Relaxed structures from a DFT study of these cases:
- interstitial Ar in Ti2N (P42/mnm)
- a neutral N vacancy in Ti2N (P42/mnm)
- Ar trapped at a vacancy of N in Ti2N (P42/mnm)
- a neutral Ti vacancy in Ti2N (P42/mnm)
- Ar trapped at a vacancy of Ti in Ti2N (P42/mnm)
- Ar migration by the interstitial mechanism in Ti2N (P42/mnm)

They can include metastable forms, forms that only their symmetry keeps from distorting, and reference structures, such as a clean host or a free molecule. Many lattices were held, and may come from another functional. Learned potentials proposed many of the starting structures, and made any amorphous part.

A supercell (1 Ar, 32 N and 64 Ti atoms), relaxed in r2SCAN:
97
Lattice="0 9.8862 6.0565 9.8862 0 -6.0565 0 9.8862 -6.0565" pbc="T T T"
Ti 8.779 10.745 -10.664
Ar 9.885 12.358 -9.238
N 9.885 4.941 -9.084
Ti 8.403 8.384 -9.084
N 9.869 9.789 -9.082
N 4.957 9.894 -9.085
Ti 8.89 5.959 -7.576
N 7.398 7.393 -7.564
Ti 5.96 8.883 -7.577
Ti 3.957 10.909 -7.574
N 7.426 12.38 -7.586
Ti 8.907 15.897 -7.552
Ti 8.832 10.803 -7.52
Ti 8.393 3.507 -6.063
Ti 6.412 6.39 -6.056
Ti 3.476 8.44 -6.056
Ti 8.406 8.415 -6.051
N 4.966 9.878 -6.068
Ti 1.494 11.323 -6.063
Ti 6.429 11.342 -6.054
Ti 8.399 13.386 -6.058
Ti 6.409 16.275 -6.054
Ti 8.904 6.009 -4.557
Ti 0.983 8.821 -4.557
N 7.433 2.503 -4.529
Ti 5.867 3.909 -4.546
Ti 3.937 5.957 -4.544
N 2.487 7.421 -4.536
N 7.4 7.41 -4.536
Ti 5.95 8.873 -4.544
Ti 4.02 10.922 -4.546
Ti 8.886 10.895 -4.537
N 2.454 12.327 -4.528
N 7.424 12.366 -4.546
Ti 5.932 13.807 -4.538
Ti 3.92 15.828 -4.535
Ti 8.89 15.84 -4.538
N 7.398 17.273 -4.547
Ti 6.396 1.493 -3.027
Ti 3.442 3.487 -3.027
Ti 8.075 3.859 -3
N 4.897 4.955 -3.026
Ti 1.484 6.386 -3.028
Ti 6.423 6.381 -3.028
Ti 3.464 8.449 -3.028
Ti 8.403 8.444 -3.028
N 4.99 9.876 -3.026
Ti 1.814 10.969 -3
Ti 6.445 11.343 -3.027
Ti 3.491 13.337 -3.027
Ti 8.406 13.381 -3.027
N 4.93 14.822 -3.028
Ti 6.407 16.277 -3.028
N 2.464 2.463 -1.51
Ti 1.001 3.936 -1.518
Ti 5.856 3.899 -1.504
Ti 3.935 5.958 -1.512
N 2.489 7.424 -1.521
N 7.398 7.406 -1.52
Ti 0.98 8.819 -1.496
Ti 5.952 8.872 -1.512
Ti 4.031 10.931 -1.504
Ti 8.886 10.894 -1.518
N 2.461 12.338 -1.529
N 7.423 12.367 -1.51
Ti 5.93 13.807 -1.517
Ti 1.054 13.914 -1.463
Ti 3.927 15.833 -1.52
N 2.489 17.324 -1.507
Ti 3.464 3.483 -0.003
N 0 4.965 -0.014
N 4.917 4.953 0.014
Ti 1.476 6.429 -0.006
Ti 3.478 8.441 0.003
Ti 8.412 8.4 -0.006
N -0.001 9.873 0.013
N 4.969 9.877 0.014
Ti 1.488 11.33 -0.001
Ti 6.423 11.347 -0.003
Ti 3.458 13.374 0.003
N 0.002 14.843 0.013
N 4.92 14.838 -0.011
Ti 1.481 16.302 0.006
Ti 1.108 4.084 1.45
N 2.489 7.443 1.509
Ti 0.997 8.877 1.519
Ti 5.967 8.888 1.522
Ti 3.955 10.909 1.519
N 2.463 12.35 1.51
Ti 1.001 13.821 1.52
N 0.018 5.041 3.03
Ti 1.484 6.447 3.028
Ti 3.48 8.439 3.029
N 0.002 9.889 3.029
Ti 1.481 11.336 3.03
Ti 0.997 8.871 4.537
N 0.001 9.866 6.043

A supercell (1 Ar, 32 N and 64 Ti atoms), relaxed in r2SCAN:
97
Lattice="0 9.8862 6.0565 9.8862 0 -6.0565 0 9.8862 -6.0565" pbc="T T T"
Ti 8.894 10.919 -10.594
Ti 8.428 8.426 -9.086
N 9.882 9.894 -9.088
Ti 8.883 5.95 -7.576
N 7.435 7.429 -7.562
Ti 5.946 8.867 -7.577
Ti 3.935 10.88 -7.575
Ti 8.882 10.906 -7.577
N 7.392 12.344 -7.562
Ti 8.848 15.82 -7.561
Ti 8.354 3.5 -6.072
N 4.944 4.947 -6.056
N 9.864 4.944 -6.057
Ti 6.419 6.409 -6.053
Ti 3.479 8.416 -6.052
Ti 8.433 8.418 -6.052
N 4.956 9.865 -6.066
N 9.872 9.908 -6.066
Ti 1.479 11.323 -6.067
Ti 6.395 11.355 -6.052
Ti 3.512 13.312 -6.084
Ti 8.409 13.364 -6.053
N 4.964 14.828 -6.057
N 9.883 14.825 -6.055
Ti 6.474 16.273 -6.072
Ti 8.432 18.313 -6.054
N 9.869 0.022 -6.046
Ti 4.201 16.104 -4.625
N 7.375 2.458 -4.549
Ti 5.931 3.938 -4.544
Ti 8.843 5.928 -4.547
Ti 3.942 5.954 -4.543
N 2.466 7.406 -4.546
N 7.421 7.42 -4.54
Ti 1.003 8.874 -4.54
Ti 5.954 8.873 -4.542
Ti 3.939 10.839 -4.542
Ti 8.874 10.9 -4.542
N 2.508 12.323 -4.536
N 7.407 12.353 -4.54
Ti 5.985 13.845 -4.547
Ti 8.897 15.835 -4.544
N 7.453 17.315 -4.549
Ar 2.471 14.829 -3.763
Ti 6.4 1.46 -3.029
Ti 3.483 3.472 -3.027
Ti 8.367 3.474 -3.03
N 0.008 4.939 -3.026
N 4.934 4.947 -3.026
N 9.845 4.907 -3.035
Ti 1.459 6.415 -3.027
Ti 6.401 6.413 -3.031
Ti 3.477 8.402 -3.027
Ti 8.446 8.406 -3.033
N 4.956 9.847 -3.022
N 9.872 9.926 -3.022
Ti 1.487 11.316 -3.025
Ti 6.382 11.367 -3.034
Ti 8.427 13.36 -3.031
N 4.983 14.866 -3.035
Ti 6.46 16.299 -3.03
N 4.946 19.765 -3.032
Ti 3.756 13.091 -2.947
N 2.475 2.47 -1.515
Ti 0.999 3.933 -1.503
Ti 5.944 3.936 -1.52
Ti 3.942 5.954 -1.503
N 2.466 7.416 -1.515
N 7.435 7.431 -1.525
Ti 1.007 8.892 -1.519
Ti 5.954 8.868 -1.518
Ti 3.912 10.824 -1.499
Ti 8.874 10.904 -1.517
N 2.47 12.338 -1.516
N 7.393 12.341 -1.525
Ti 0.951 13.788 -1.486
Ti 5.98 13.839 -1.504
Ti 3.99 15.871 -1.486
N 2.472 17.321 -1.515
Ti 1.43 6.461 -0.028
Ti 3.462 8.45 -0.01
N 4.959 9.865 0.01
Ti 6.395 11.346 0.003
Ti 1.463 11.357 0.005
Ti 3.482 13.357 -0.012
Ti 1.46 16.302 -0.012
Ti 0.741 3.67 1.432
N 2.433 7.449 1.52
Ti 1.002 8.934 1.514
Ti 5.933 8.854 1.519
Ti 3.939 10.898 1.516
N 2.475 12.367 1.511
Ti 1 13.818 1.513
Ti 3.455 8.457 3.032
Ti 1.465 11.371 3.03
Ti 1.186 6.682 3.11
Ti 1.03 8.949 4.558

A supercell (1 Ar, 32 N and 64 Ti atoms), relaxed in r2SCAN:
97
Lattice="0 9.8862 6.0565 9.8862 0 -6.0565 0 9.8862 -6.0565" pbc="T T T"
Ti 8.89 10.914 -10.595
Ti 8.435 8.424 -9.088
Ti 8.871 5.942 -7.579
N 7.435 7.431 -7.566
Ti 5.945 8.87 -7.58
Ti 3.923 10.874 -7.577
Ti 8.882 10.903 -7.58
N 7.392 12.342 -7.566
Ti 8.823 15.811 -7.556
Ti 8.386 3.477 -6.069
N 9.862 4.945 -6.071
Ti 6.412 6.421 -6.054
Ti 3.486 8.403 -6.056
Ti 8.436 8.419 -6.058
N 4.952 9.865 -6.07
N 9.875 9.909 -6.07
Ti 6.391 11.354 -6.057
Ti 3.509 13.328 -6.071
Ti 8.415 13.352 -6.054
Ti 6.441 16.296 -6.069
Ti 8.438 18.308 -6.056
N 9.873 0.025 -6.046
N 4.951 4.945 -6.05
N 9.876 14.828 -6.05
N 7.383 2.456 -4.551
Ti 8.827 5.93 -4.556
Ti 6 13.844 -4.556
Ti 4.117 15.985 -4.616
N 7.444 17.317 -4.551
Ti 5.946 3.945 -4.542
Ti 3.935 5.946 -4.539
N 2.464 7.405 -4.548
N 7.418 7.428 -4.54
Ti 1.017 8.891 -4.54
Ti 5.955 8.879 -4.546
Ti 3.917 10.82 -4.547
Ti 8.872 10.894 -4.546
N 7.409 12.345 -4.54
N 2.506 12.366 -4.533
Ti 8.881 15.829 -4.542
Ar 2.47 14.828 -3.36
Ti 6.392 1.463 -3.032
Ti 3.491 3.465 -3.027
Ti 8.379 3.463 -3.032
N 0.003 4.943 -3.028
N 4.938 4.944 -3.028
N 9.799 4.922 -3.031
Ti 1.45 6.422 -3.027
Ti 6.388 6.424 -3.032
Ti 3.483 8.389 -3.028
Ti 8.446 8.408 -3.032
N 4.953 9.842 -3.027
N 0.004 9.898 -3.032
N 9.874 9.931 -3.027
Ti 1.49 11.334 -3.029
Ti 6.381 11.366 -3.033
Ti 3.838 13.031 -2.974
Ti 8.439 13.349 -3.032
N 5.028 14.851 -3.031
Ti 6.448 16.31 -3.032
N 2.478 2.477 -1.513
Ti 1.005 3.941 -1.515
Ti 5.956 3.944 -1.522
Ti 3.936 5.946 -1.515
N 2.463 7.41 -1.513
N 7.426 7.433 -1.525
Ti 1.018 8.899 -1.52
Ti 5.956 8.876 -1.517
Ti 3.897 10.802 -1.504
Ti 8.871 10.897 -1.517
N 7.401 12.341 -1.525
N 2.482 12.358 -1.527
Ti 0.935 13.789 -1.473
Ti 6.004 13.849 -1.5
Ti 4.006 15.87 -1.473
N 2.459 17.301 -1.527
Ti 1.464 1.468 -0.008
N 4.965 4.942 -0.014
Ti 1.432 6.445 -0.015
Ti 3.477 8.419 -0.008
N 4.954 9.862 0.011
Ti 1.455 11.37 0.001
Ti 6.389 11.351 0.001
Ti 3.493 13.347 -0.008
Ti 1.448 16.312 -0.008
Ti 0.824 3.788 1.441
N 2.434 7.407 1.524
Ti 5.937 8.859 1.518
Ti 1.023 8.952 1.509
Ti 3.924 10.882 1.516
N 2.477 12.367 1.509
Ti 1.006 13.828 1.517
Ti 3.451 8.44 3.027
N 4.937 9.875 3.025
Ti 1.458 11.384 3.029
Ti 1.103 6.741 3.082
Ti 1.044 8.971 4.553

A supercell (1 Ar, 31 N and 64 Ti atoms), relaxed in r2SCAN:
96
Lattice="0 9.8862 6.0565 9.8862 0 -6.0565 0 9.8862 -6.0565" pbc="T T T"
Ti 8.785 10.988 -10.431
Ti 8.416 8.415 -9.079
Ti 6.394 11.364 -9.065
Ti 8.409 13.379 -9.065
Ti 8.883 5.952 -7.565
N 7.415 7.415 -7.568
Ti 5.953 8.883 -7.565
Ti 3.949 10.896 -7.567
Ti 8.873 10.9 -7.564
N 7.405 12.368 -7.556
Ti 8.876 15.823 -7.567
Ti 8.423 3.474 -6.056
N 4.944 4.943 -6.056
N 9.882 4.944 -6.056
Ti 6.409 6.409 -6.056
Ti 3.475 8.422 -6.056
Ti 8.419 8.419 -6.056
N 4.944 9.881 -6.056
Ti 6.408 11.352 -6.056
Ti 8.421 13.365 -6.056
Ti 8.306 18.192 -6.056
N 7.405 12.368 -4.557
N 7.368 2.519 -4.538
Ti 5.939 3.949 -4.537
Ti 3.948 5.938 -4.537
Ti 8.883 5.952 -4.547
N 2.519 7.368 -4.538
N 7.415 7.415 -4.544
Ti 5.953 8.883 -4.547
Ti 3.949 10.896 -4.545
Ti 8.873 10.9 -4.548
N 2.501 12.387 -4.514
Ti 5.947 13.827 -4.54
Ti 3.94 15.832 -4.54
Ti 8.876 15.823 -4.545
N 7.386 17.272 -4.514
Ti 1.102 8.785 -4.375
N 4.944 0 -3.028
Ti 3.481 3.481 -3.039
N 0 4.943 -3.028
N 4.944 4.943 -3.021
Ti 1.478 6.394 -3.008
Ti 6.406 6.406 -3.039
Ti 3.493 8.409 -3.008
Ti 8.416 8.415 -3.033
N 0 9.886 -2.999
N 4.944 9.886 -3.028
Ti 1.471 11.357 -3.023
Ti 6.393 11.365 -3.047
Ti 3.481 13.367 -3.017
Ti 8.409 13.379 -3.047
N 4.944 14.829 -3.035
Ti 6.406 16.292 -3.017
Ti 8.784 10.988 -1.681
N 2.501 2.501 -1.542
Ti 1.01 3.949 -1.51
Ti 5.947 3.941 -1.516
Ti 3.94 5.946 -1.516
N 2.482 7.405 -1.499
N 7.386 7.386 -1.542
Ti 1.014 8.873 -1.507
Ti 5.938 8.877 -1.51
Ti 3.935 10.89 -1.508
N 2.472 12.358 -1.511
N 7.368 12.405 -1.518
Ti 1.004 13.821 -1.508
Ti 5.939 13.835 -1.518
Ti 3.949 15.824 -1.518
N 2.519 17.254 -1.518
Ar 0.001 0 -0.001
Ti 1.581 1.581 0.001
Ti 3.497 3.496 0
N 4.944 4.943 0
Ti 1.466 6.408 0
Ti 6.39 6.39 0
Ti 3.479 8.421 0
N 0 9.886 0
N 4.943 9.891 0
Ti 1.468 11.354 0
Ti 6.413 11.351 0.001
Ti 3.478 13.363 0
N 0.005 14.829 0
Ti 1.464 16.299 0
Ti 1.011 3.949 1.511
N 2.482 7.404 1.5
Ti 1.014 8.873 1.508
Ti 5.938 8.877 1.511
Ti 3.935 10.89 1.509
N 2.472 12.358 1.512
Ti 1.004 13.821 1.509
N 0 4.943 3.029
Ti 1.478 6.394 3.009
Ti 3.494 8.408 3.009
N 0.001 9.886 3.001
Ti 1.471 11.358 3.024
Ti 1.103 8.785 4.376

A supercell (1 Ar, 31 N and 64 Ti atoms), relaxed in r2SCAN:
96
Lattice="0 9.8862 6.0565 9.8862 0 -6.0565 0 9.8862 -6.0565" pbc="T T T"
Ti 8.961 10.98 -10.45
Ti 8.46 8.393 -9.099
N 4.939 9.891 -9.075
Ti 8.428 13.349 -9.077
Ti 8.868 5.935 -7.564
N 7.424 7.425 -7.577
Ti 5.956 8.891 -7.566
Ti 3.93 10.884 -7.567
Ti 8.876 10.891 -7.555
N 7.401 12.357 -7.567
Ti 8.835 15.736 -7.577
Ti 8.409 3.484 -6.057
N 9.884 4.934 -6.057
N 4.931 4.99 -6.057
Ti 6.4 6.444 -6.057
Ti 3.482 8.41 -6.057
Ti 8.434 8.404 -6.057
N 4.94 9.885 -6.057
Ti 6.387 11.368 -6.057
Ti 8.427 13.332 -6.057
Ti 3.483 13.354 -6.057
Ti 6.432 16.288 -6.057
Ti 8.851 17.916 -6.057
N 7.38 2.49 -4.555
Ti 8.868 5.935 -4.551
Ti 8.877 10.891 -4.559
Ti 3.938 15.842 -4.553
N 7.439 17.316 -4.553
Ti 5.974 4.025 -4.536
Ti 3.924 5.949 -4.543
N 2.471 7.4 -4.546
N 7.424 7.425 -4.537
Ti 1.069 8.896 -4.465
Ti 5.956 8.891 -4.548
Ti 3.93 10.884 -4.547
N 2.476 12.355 -4.55
N 7.401 12.357 -4.547
Ti 5.96 13.843 -4.549
Ti 8.835 15.736 -4.537
Ti 6.39 1.497 -3.021
Ti 3.495 3.471 -3.027
N 0.011 4.921 -3.018
N 4.93 4.967 -3.017
Ti 1.442 6.423 -3.025
Ti 6.399 6.427 -3.034
Ti 3.472 8.413 -3.028
Ti 8.46 8.394 -3.015
N 0.02 9.884 -2.964
N 4.939 9.891 -3.039
Ti 1.478 11.352 -3.037
Ti 6.39 11.384 -3.037
Ti 8.428 13.349 -3.038
Ti 3.495 13.358 -3.031
N 0.011 14.807 -3.04
N 4.93 14.854 -3.041
Ti 6.399 16.313 -3.023
Ti 8.961 10.98 -1.665
Ti 5.867 8.825 -1.567
N 2.476 2.469 -1.508
Ti 1.014 3.938 -1.508
Ti 5.96 3.957 -1.509
Ti 3.938 5.955 -1.505
N 2.462 7.4 -1.511
N 7.439 7.429 -1.505
Ti 1.022 8.889 -1.505
Ti 3.895 10.866 -1.521
N 2.485 12.368 -1.511
N 7.38 12.375 -1.503
Ti 1.016 13.821 -1.515
Ti 5.974 13.911 -1.522
Ti 3.924 15.835 -1.515
N 2.471 17.287 -1.511
Ti 1.415 1.446 -0.001
N 4.945 4.95 -0.001
Ti 1.459 6.409 -0.001
Ti 3.474 8.406 -0.001
N 0.002 9.885 -0.001
N 4.925 9.868 -0.001
Ar 7.656 9.959 -0.001
Ti 1.463 11.366 -0.001
Ti 6.082 11.67 -0.001
Ti 3.513 13.344 -0.001
N 0.018 14.784 -0.001
Ti 1.435 16.326 -0.001
Ti 1.014 3.938 1.507
N 2.462 7.401 1.51
Ti 1.022 8.889 1.504
Ti 3.895 10.866 1.52
N 2.485 12.368 1.51
Ti 1.016 13.821 1.514
Ti 5.867 8.824 1.566
Ti 1.442 6.424 3.024
Ti 3.472 8.413 3.027
N 0.02 9.884 2.962
Ti 1.478 11.352 3.035
Ti 1.069 8.896 4.464

A supercell (1 Ar, 32 N and 63 Ti atoms), relaxed in r2SCAN:
96
Lattice="0 9.8862 6.0565 9.8862 0 -6.0565 0 9.8862 -6.0565" pbc="T T T"
Ti 8.858 10.881 -10.633
Ti 8.388 8.433 -9.073
Ti 6.432 11.344 -9.095
Ti 8.89 5.949 -7.57
N 7.408 7.407 -7.566
Ti 5.947 8.879 -7.579
Ti 8.891 10.892 -7.58
Ti 4.027 10.99 -7.632
N 7.427 12.358 -7.577
Ti 8.888 15.844 -7.577
Ti 8.358 3.51 -6.057
N 9.882 4.897 -6.057
Ti 6.4 6.415 -6.057
Ti 3.623 8.29 -6.057
Ti 8.416 8.429 -6.057
N 4.949 9.913 -6.057
N 9.883 9.886 -6.057
Ar 2.157 10.356 -6.059
Ti 6.428 11.346 -6.057
Ti 8.413 13.369 -6.057
N 9.876 14.831 -6.057
Ti 6.389 16.259 -6.057
Ti 5.938 3.937 -4.55
N 7.404 2.478 -4.544
Ti 8.89 5.949 -4.544
Ti 3.936 5.952 -4.548
N 2.464 7.431 -4.55
N 7.408 7.406 -4.548
Ti 0.855 8.759 -4.522
Ti 5.947 8.879 -4.535
Ti 8.891 10.892 -4.535
Ti 4.028 10.99 -4.482
N 2.52 12.423 -4.468
N 7.428 12.358 -4.537
Ti 5.933 13.8 -4.548
Ti 8.888 15.844 -4.537
Ti 3.937 15.853 -4.542
N 7.376 17.271 -4.525
Ti 3.49 3.514 -3.095
N 0.011 9.912 -3.064
Ti 8.415 3.479 -3.039
N 0.006 4.934 -3.023
N 4.952 4.948 -3.023
Ti 1.471 6.396 -3.027
Ti 6.411 6.391 -3.035
Ti 3.459 8.44 -3.035
Ti 8.388 8.434 -3.041
N 4.945 9.896 -3.017
Ti 6.432 11.344 -3.019
Ti 1.501 11.372 -2.988
Ti 3.49 13.4 -2.963
Ti 8.415 13.365 -3.018
N 0.007 14.82 -3.035
N 4.952 14.834 -3.035
Ti 1.47 16.283 -3.03
Ti 6.41 16.278 -3.022
N 2.521 2.539 -1.591
Ti 1.012 3.907 -1.522
Ti 5.933 3.914 -1.51
Ti 3.937 5.967 -1.516
N 2.458 7.415 -1.515
N 7.376 7.385 -1.533
Ti 0.982 8.869 -1.522
Ti 5.922 8.863 -1.514
Ti 3.95 10.904 -1.505
Ti 8.858 10.881 -1.481
N 2.47 12.362 -1.497
N 7.404 12.364 -1.513
Ti 0.995 13.821 -1.506
Ti 5.938 13.823 -1.507
Ti 3.936 15.839 -1.509
N 2.464 17.318 -1.508
Ti 3.424 3.485 -0.001
N 4.918 4.925 -0.001
Ti 1.465 6.385 0
Ti 3.454 8.427 0
Ti 8.312 8.36 0
N 9.679 9.779 0
N 4.934 9.877 0
Ti 1.463 11.341 0
Ti 6.397 11.353 -0.001
Ti 3.468 13.378 -0.001
N 4.942 14.824 0
Ti 1.485 16.264 -0.001
Ti 1.012 3.907 1.521
N 2.457 7.414 1.514
Ti 0.982 8.869 1.522
Ti 5.921 8.863 1.513
Ti 3.95 10.904 1.505
N 2.47 12.362 1.496
Ti 0.995 13.822 1.505
Ti 3.46 8.438 3.034
N 4.945 9.896 3.016
Ti 1.499 11.373 2.987
N 0.012 9.913 3.063
Ti 0.856 8.761 4.521
